Computed values

| crystal | system | method | remark | result |
|---|---|---|---|---|
| iridium (111) surface with adsorbed AlF | in-plane cell area 1.03 nm² | RPBE//rev-vdW-DF2 | not checked against measurements | mean adsorption energy per adsorbate (negative if bound) (14.5 per nm²) -2.50 eV; mean adsorption energy per adsorbate (negative if bound) (15.5 per nm²) -2.32 eV |
| an adlayer of C6H6 on Mo(111) | 1.2 nm² cell | optB88-vdW//rev-vdW-DF2 | not checked against measurements | mean adsorption energy per adsorbate (negative if bound) (0.8 per nm²) -1.79 eV; mean adsorption energy per adsorbate (negative if bound) (1.7 per nm²) -1.75 eV; mean adsorption energy per adsorbate (negative if bound) (2.5 per nm²) -1.63 eV; mean adsorption energy per adsorbate (negative if bound) (3.3 per nm²) -1.30 eV |
| adlayer of NO on the Si termination of NiSi₂(111) | in-plane cell area 1.15 nm² | r2SCAN+rVV10//rev-vdW-DF2 | not checked against measurements; the surface itself rearranges; at best metastable in rev-vdW-DF2; lies above a mixture of thinner and denser layers in rev-vdW-DF2 | mean adsorption energy per adsorbate (negative if bound) (11.3 per nm²) -1.83 eV; mean adsorption energy per adsorbate (negative if bound) (12.2 per nm²) -1.64 eV |
| an adlayer of AlCl on Al-terminated RuAl(100) | 1.07 nm² cell | r2SCAN+rVV10//rev-vdW-DF2 | not checked against measurements; lies above a mixture of thinner and denser layers in rev-vdW-DF2 | mean adsorption energy per adsorbate (negative if bound) (1.9 per nm²) -2.36 eV |
| an adlayer of PhEt on Ru(10-11) | 0.93 nm² cell, PhEt: ethylbenzene | optB88-vdW//rev-vdW-DF2 | not checked against measurements | mean adsorption energy per adsorbate (negative if bound) (1.1 per nm²) -2.55 eV; mean adsorption energy per adsorbate (negative if bound) (2.2 per nm²) -2.20 eV; mean adsorption energy per adsorbate (negative if bound) (3.2 per nm²) -1.42 eV |
| tungsten (110) surface with adsorbed AlF | in-plane cell area 1.14 nm² | r2SCAN+rVV10//rev-vdW-DF2 | not checked against measurements | mean adsorption energy per adsorbate (negative if bound) (14.1 per nm²) -3.55 eV |
| CO/t-MoSi₂(112), Si-terminated surface | in-plane cell area 1.24 nm² | optB88-vdW//rev-vdW-DF2 | not checked against measurements; the surface itself rearranges | mean adsorption energy per adsorbate (negative if bound) (6.5 per nm²) -0.71 eV; mean adsorption energy per adsorbate (negative if bound) (8.1 per nm²) -0.71 eV; mean adsorption energy per adsorbate (negative if bound) (9.7 per nm²) -0.64 eV |
| layer of adsorbed PF₃ on Ni/Si-terminated NiSi(010) (lattice parameters b < a < c) | in-plane cell area 1.16 nm² | optB88-vdW//rev-vdW-DF2 | not checked against measurements; the surface itself rearranges | mean adsorption energy per adsorbate (negative if bound) (4.3 per nm²) -1.03 eV; mean adsorption energy per adsorbate (negative if bound) (5.2 per nm²) -0.97 eV |
| overlayer of CO on the N-terminated (101̄1) surface of ε-TaN | in-plane cell area 1.12 nm² | RPBE//rev-vdW-DF2 | not checked against measurements | mean adsorption energy per adsorbate (negative if bound) (0.9 per nm²) -1.22 eV; mean adsorption energy per adsorbate (negative if bound) (3.6 per nm²) -1.42 eV; mean adsorption energy per adsorbate (negative if bound) (5.4 per nm²) -1.15 eV; mean adsorption energy per adsorbate (negative if bound) (7.1 per nm²) -0.98 eV; mean adsorption energy per adsorbate (negative if bound) (8.9 per nm²) -0.80 eV; mean adsorption energy per adsorbate (negative if bound) (10.7 per nm²) -0.64 eV |
| C₆H₆/t-WSi₂(112), Si-terminated surface | in-plane cell area 1.66 nm² | RPBE//rev-vdW-DF2 | not checked against measurements; at best metastable in rev-vdW-DF2; a forced packing, past saturation | mean adsorption energy per adsorbate (negative if bound) (4.8 per nm²) 2.36 eV |
| nickel (111) surface with adsorbed CO | in-plane cell area 0.85 nm² | r2SCAN+rVV10//rev-vdW-DF2 | not checked against measurements; the surface itself rearranges; a forced packing, past saturation | mean adsorption energy per adsorbate (negative if bound) (16.5 per nm²) -1.25 eV |
| surface-bound NO on the mixed Co/Si-terminated (100) plane of CoSi | in-plane cell area 1.17 nm² | rev-vdW-DF2 | not checked against measurements | mean adsorption energy per adsorbate (negative if bound) (0.9 per nm²) -2.54 eV; mean adsorption energy per adsorbate (negative if bound) (3.4 per nm²) -2.51 eV; mean adsorption energy per adsorbate (negative if bound) (5.1 per nm²) -2.44 eV; mean adsorption energy per adsorbate (negative if bound) (6.8 per nm²) -2.17 eV; mean adsorption energy per adsorbate (negative if bound) (8.5 per nm²) -1.95 eV; mean adsorption energy per adsorbate (negative if bound) (13.7 per nm²) -1.43 eV |
| rhodium (111) surface with adsorbed AlF | in-plane cell area 1.01 nm² | rev-vdW-DF2 | not checked against measurements | mean adsorption energy per adsorbate (negative if bound) (15.9 per nm²) -2.85 eV |
| surface-bound NO on the mixed Al/Ni-terminated (110) plane of NiAl | in-plane cell area 0.94 nm² | RPBE//rev-vdW-DF2 | not checked against measurements; at best metastable in rev-vdW-DF2 | mean adsorption energy per adsorbate (negative if bound) (12.8 per nm²) -0.77 eV |
| COD overlayer on Cu(111) | 0.9 nm² cell, cod: 1,5-cyclooctadiene | optB88-vdW//rev-vdW-DF2 | not checked against measurements; at best metastable in rev-vdW-DF2; a forced packing, past saturation | mean adsorption energy per adsorbate (negative if bound) (4.4 per nm²) 1.44 eV |
| an adlayer of CH3 on Si/Ti-terminated Ti5Si3(0001) | 1.44 nm² cell | r2SCAN+rVV10//rev-vdW-DF2 | not checked against measurements; the surface itself rearranges; run without spin, with rev-vdW-DF2's change with spin added | mean adsorption energy per adsorbate (negative if bound) (11.8 per nm²) -1.38 eV |
| adsorption layer of CO on the (210) facet of TiSi (silicon termination, cell edges b < c < a) | in-plane cell area 0.97 nm² | rev-vdW-DF2 | not checked against measurements; a forced packing, past saturation | mean adsorption energy per adsorbate (negative if bound) (14.4 per nm²) -0.78 eV |
| NO overlayer on C54 TiSi₂(131) (mixed Si/Ti termination, a < b < c) | in-plane cell area 1.11 nm² | r2SCAN+rVV10//rev-vdW-DF2 | not checked against measurements; the surface itself rearranges; at best metastable in rev-vdW-DF2 | mean adsorption energy per adsorbate (negative if bound) (7.2 per nm²) -2.79 eV; mean adsorption energy per adsorbate (negative if bound) (8.1 per nm²) -2.68 eV |
| layer of adsorbed PF₃ on the Si-terminated IrSi(011) slab (axes labelled so that b < a < c) | in-plane cell area 1.57 nm² | r2SCAN+rVV10//rev-vdW-DF2 | not checked against measurements; the surface itself rearranges; at best metastable in rev-vdW-DF2; a forced packing, past saturation | mean adsorption energy per adsorbate (negative if bound) (6.4 per nm²) -1.03 eV |
| an adlayer of CH3 on Ru/Si-terminated CsCl-type RuSi(110) | 0.97 nm² cell | RPBE//rev-vdW-DF2 | not checked against measurements; the surface itself rearranges; a forced packing, past saturation | mean adsorption energy per adsorbate (negative if bound) (11.3 per nm²) -0.66 eV; mean adsorption energy per adsorbate (negative if bound) (12.3 per nm²) -0.46 eV |
| an adlayer of N(CH3)3 on Al-terminated γ-TiAl(110) | 1.37 nm² cell | r2SCAN+rVV10//rev-vdW-DF2 | not checked against measurements; the slab's lower magnetic state isn't used | mean adsorption energy per adsorbate (negative if bound) (0.7 per nm²) -1.15 eV; mean adsorption energy per adsorbate (negative if bound) (1.5 per nm²) -1.10 eV; mean adsorption energy per adsorbate (negative if bound) (2.2 per nm²) -0.98 eV; mean adsorption energy per adsorbate (negative if bound) (2.9 per nm²) -0.85 eV |
| adlayer of CH₃ on the Si termination of CoSi₂(111) | in-plane cell area 1.12 nm² | r2SCAN+rVV10//rev-vdW-DF2 | not checked against measurements; lies above a mixture of thinner and denser layers in rev-vdW-DF2 | mean adsorption energy per adsorbate (negative if bound) (3.6 per nm²) -2.34 eV |
| surface-bound CH₃ on the mixed Al/Rh-terminated (110) plane of RhAl | in-plane cell area 1.01 nm² | RPBE//rev-vdW-DF2 | not checked against measurements; the surface itself rearranges; a forced packing, past saturation; may be far too high, as forms that rebuild the surface were set aside | mean adsorption energy per adsorbate (negative if bound) (12.9 per nm²) -0.29 eV |
| an adlayer of CH3 on Si-terminated HfSi(210) (axes b < c < a) | 1.07 nm² cell | optB88-vdW//rev-vdW-DF2 | not checked against measurements; at best metastable in rev-vdW-DF2; a forced packing, past saturation | mean adsorption energy per adsorbate (negative if bound) (13.1 per nm²) -1.12 eV |
| layer of adsorbed PF₃ on the Si-terminated PtSi(011) slab (axes labelled so that b < a < c) | in-plane cell area 1.58 nm² | optB88-vdW//rev-vdW-DF2 | not checked against measurements | mean adsorption energy per adsorbate (negative if bound) (0.6 per nm²) -0.45 eV; mean adsorption energy per adsorbate (negative if bound) (5.1 per nm²) -0.58 eV |
| an adlayer of NO on N/Ti-terminated TiN(100) | 1.07 nm² cell | rev-vdW-DF2 | not checked against measurements | mean adsorption energy per adsorbate (negative if bound) (16.8 per nm²) -1.28 eV |
| adlayer of tmeda on Al/Co-terminated CoAl(110) | 0.91 nm² cell, tmeda: tetramethylethylenediamine | optB88-vdW//rev-vdW-DF2 | not checked against measurements | mean adsorption energy per adsorbate (negative if bound) (1.1 per nm²) -1.39 eV; mean adsorption energy per adsorbate (negative if bound) (2.2 per nm²) -1.16 eV |